Computed values

1. InZr8 (space group I4/mmm, no. 139): r2SCAN average volume of zirconium atoms by Bader partitioning 22.2 Å³, average volume of indium atoms by Bader partitioning 29.1 Å³
2. CsCl-type GaCo: r2SCAN average volume of cobalt atoms by Bader partitioning 11.9 Å³, average volume of gallium atoms by Bader partitioning 11.4 Å³
3. BaB2Se4 (space group I4/m, no. 87): r2SCAN average volume of barium atoms by Bader partitioning 29.5 Å³, average volume of boron atoms by Bader partitioning 6.8 Å³, average volume of selenium atoms by Bader partitioning 31.4 Å³
4. Cr3In2F8 (space group P-1, no. 2): r²SCAN+U+rVV10 average volume of indium atoms by Bader partitioning 31.4 Å³, average volume of chromium atoms by Bader partitioning 11.1 Å³, average volume of fluorine atoms by Bader partitioning 14.9 Å³
5. Pu4NaBr10 (space group I4/m, no. 87): r²SCAN+U average volume of sodium atoms by Bader partitioning 10.6 Å³, average volume of plutonium atoms by Bader partitioning 24.2 Å³, average volume of bromine atoms by Bader partitioning 36.3 Å³
6. IrNiZrMg (space group F-43m, no. 216): r2SCAN average volume of magnesium atoms by Bader partitioning 5.2 Å³, average volume of zirconium atoms by Bader partitioning 13.0 Å³, average volume of nickel atoms by Bader partitioning 17.3 Å³, average volume of iridium atoms by Bader partitioning 27.6 Å³
7. Y2Au15In2 (space group R-3m): r2SCAN average volume of yttrium atoms by Bader partitioning 16.5 Å³, average volume of gold atoms by Bader partitioning 20.5 Å³, average volume of indium atoms by Bader partitioning 19.1 Å³
8. C3H3N3S3 (space group P-1, no. 2): r²SCAN+rVV10 average volume of carbon atoms by Bader partitioning 7.6 Å³, average volume of hydrogen atoms by Bader partitioning 2.9 Å³, average volume of nitrogen atoms by Bader partitioning 12.9 Å³, average volume of sulfur atoms by Bader partitioning 29.6 Å³
9. AlZn3La2Ge4 (space group P-4m2, no. 115): r2SCAN average volume of lanthanum atoms by Bader partitioning 23.1 Å³, average volume of zinc atoms by Bader partitioning 15.7 Å³, average volume of aluminum atoms by Bader partitioning 12.2 Å³, average volume of germanium atoms by Bader partitioning 24.3 Å³
10. Pd5Sc2Si3 (space group Cmc21, no. 36): r2SCAN average volume of scandium atoms by Bader partitioning 10.7 Å³, average volume of palladium atoms by Bader partitioning 18.7 Å³, average volume of silicon atoms by Bader partitioning 13.7 Å³
11. La4Sb3Te (space group I4/mmm): r²SCAN+rVV10 average volume of lanthanum atoms by Bader partitioning 24.5 Å³, average volume of antimony atoms by Bader partitioning 45.0 Å³, average volume of tellurium atoms by Bader partitioning 43.1 Å³
12. NpBiAgS4 (space group Imma, no. 74): r²SCAN+rVV10 average volume of silver atoms by Bader partitioning 23.8 Å³, average volume of bismuth atoms by Bader partitioning 21.7 Å³, average volume of neptunium atoms by Bader partitioning 19.2 Å³, average volume of sulfur atoms by Bader partitioning 28.9 Å³
13. C4H12AgNSe5 (space group Cc, no. 9): r²SCAN+rVV10 average volume of silver atoms by Bader partitioning 22.2 Å³, average volume of carbon atoms by Bader partitioning 9.4 Å³, average volume of nitrogen atoms by Bader partitioning 7.3 Å³, average volume of hydrogen atoms by Bader partitioning 6.1 Å³, average volume of selenium atoms by Bader partitioning 32.2 Å³
14. HfY4As5 (space group I4/m, no. 87): r2SCAN average volume of yttrium atoms by Bader partitioning 15.3 Å³, average volume of hafnium atoms by Bader partitioning 15.1 Å³, average volume of arsenic atoms by Bader partitioning 31.6 Å³
15. Co3Cr3B8 (space group Pmm2, no. 25): r2SCAN average volume of chromium atoms by Bader partitioning 8.1 Å³, average volume of cobalt atoms by Bader partitioning 8.9 Å³, average volume of boron atoms by Bader partitioning 7.0 Å³
16. InPd3Ba2Sb4 (space group P-4m2, no. 115): r²SCAN+rVV10 average volume of barium atoms by Bader partitioning 26.4 Å³, average volume of palladium atoms by Bader partitioning 22.7 Å³, average volume of indium atoms by Bader partitioning 22.7 Å³, average volume of antimony atoms by Bader partitioning 27.6 Å³
17. Sr3AtO7 (space group Cm, no. 8): r2SCAN average volume of strontium atoms by Bader partitioning 17.8 Å³, average volume of astatine atoms by Bader partitioning 11.5 Å³, average volume of oxygen atoms by Bader partitioning 16.3 Å³
18. YPSe3S (space group P-1): r²SCAN+rVV10 average volume of yttrium atoms by Bader partitioning 15.2 Å³, average volume of phosphorus atoms by Bader partitioning 13.5 Å³, average volume of selenium atoms by Bader partitioning 32.5 Å³, average volume of sulfur atoms by Bader partitioning 28.5 Å³
19. Ca8NiIn2 (space group C2/m): r2SCAN average volume of calcium atoms by Bader partitioning 18.9 Å³, average volume of nickel atoms by Bader partitioning 61.6 Å³, average volume of indium atoms by Bader partitioning 66.8 Å³
20. Au7Cu5Sr (space group Imm2, no. 44): r2SCAN average volume of strontium atoms by Bader partitioning 16.4 Å³, average volume of copper atoms by Bader partitioning 11.9 Å³, average volume of gold atoms by Bader partitioning 19.8 Å³
21. La3MgIn (space group Cmcm): r2SCAN average volume of lanthanum atoms by Bader partitioning 32.0 Å³, average volume of magnesium atoms by Bader partitioning 26.7 Å³, average volume of indium atoms by Bader partitioning 41.1 Å³
22. V2NiSe4 (space group C2/m, no. 12): r2SCAN average volume of nickel atoms by Bader partitioning 11.4 Å³, average volume of vanadium atoms by Bader partitioning 10.4 Å³, average volume of selenium atoms by Bader partitioning 24.8 Å³
23. Ra4RbO5 (space group C2/m, no. 12): r2SCAN average volume of rubidium atoms by Bader partitioning 25.6 Å³, average volume of radium atoms by Bader partitioning 28.8 Å³, average volume of oxygen atoms by Bader partitioning 18.3 Å³
24. PdLa2O2 (space group I4/mmm, no. 139): r2SCAN average volume of lanthanum atoms by Bader partitioning 20.6 Å³, average volume of palladium atoms by Bader partitioning 35.5 Å³, average volume of oxygen atoms by Bader partitioning 13.3 Å³